Computed values

DFT (r2SCAN) gives NiMg3Li2 (space group P-3m1, no. 164) a K_0 of 45 GPa.
r2SCAN+rVV10 gives YPdSb (space group P63mc) a K_0 of 98 GPa.
DFT (r2SCAN) gives Ta2SnO6 (space group Pnma, no. 62) a K_0 of 64 GPa.
r2SCAN+U gives Ti2GeO6 (space group C2/m, no. 12) a K_0 of 200 GPa.
DFT (r2SCAN) predicts that SnHfO4 (space group Pmmm, no. 47) has a K_0 of 216 GPa.
DFT (r2SCAN) gives BaRu4Sb12 (space group Im-3) a K_0 of 100 GPa.
DFT (r2SCAN) gives Hf4TlGaPbN2 (space group P3m1) a K_0 of 134 GPa.
DFT (r2SCAN) predicts that MgNiPdIn (space group F-43m) has a K_0 of 122 GPa.
DFT (r2SCAN) gives CoNi2O6 (space group Pnnm, no. 58) a K_0 of 230 GPa.
DFT (r2SCAN) predicts that Ga3Zr (space group Pm-3m, no. 221) has a K_0 of 104 GPa.
r2SCAN+rVV10 gives Gd3Al4Si2O4N7 (space group P4bm) a K_0 of 115 GPa.
DFT (r2SCAN) gives In2HgLi2S5 (space group Cm, no. 8) a K_0 of 43 GPa.